{"formula": "Ta2MoSe4Te2", "sg": "P3m1", "case": "Cl substituting for Te (site 2 of 2), 1 in 8", "xc": "r²SCAN+rVV10", "remark": "doubtful: the cells may differ in a second way, such as a distortion that only some of them made, so their differences needn't come from the stated change", "density of states within about 0.4 eV of the Fermi level [states/eV per atom]": 0.519}
{"formula": "Au12CuIn3", "sg": "Amm2", "xc": "r²SCAN", "density of states within about 0.4 eV of the Fermi level [states/eV per atom]": 0.294}
{"formula": "TaMo2CrN2", "sg": "P4mm", "case": "S_N (next to 4 Cr, 1 Mo and 1 Ta), 1 in 8", "xc": "r²SCAN+rVV10", "density of states within about 0.4 eV of the Fermi level [states/eV per atom]": 0.377, "spin polarisation near the Fermi level [%]": 17.30, "net spin moment of the cell [μB]": 9.029, "largest spin moment on one atom [μB]": 2.505}
{"formula": "Ga2B5N6P", "sg": "R3m", "case": "C_N (site 1 of 6), 16.7% C", "xc": "HSE06", "density of states within about 0.4 eV of the Fermi level [states/eV per atom]": 0.085}
{"formula": "YNiCuZn", "sg": "R3m", "case": "Ni_Y×, 32-atom cell", "xc": "PBEsol", "density of states within about 0.4 eV of the Fermi level [states/eV per atom]": 0.589}
{"formula": "Hf5ZrC4N2", "sg": "P3m1", "case": "P_C (site 1 of 4), 1 in 16", "xc": "r²SCAN+SOC", "density of states within about 0.4 eV of the Fermi level [states/eV per atom]": 0.176}
{"formula": "Cu2SnTe3", "sg": "Cm", "case": "Pt_Sn, 1 in 5", "xc": "SOGGA", "density of states within about 0.4 eV of the Fermi level [states/eV per atom]": 0.332}
{"formula": "Nb3Mo", "sg": "P4/mmm", "xc": "rev-vdW-DF2", "density of states within about 0.4 eV of the Fermi level [states/eV per atom]": 1.114}